DFT results

Task: estimate the r²SCAN result for LiSiBO4 (space group Pc).
Answer: G 78 GPa and E-modulus 187 GPa

Q: What does r²SCAN give for orthorhombic NaCrP<sub>2</sub>S<sub>6</sub> (space group No. 43)?
A: The G is 14 GPa and the E-modulus is 34 GPa.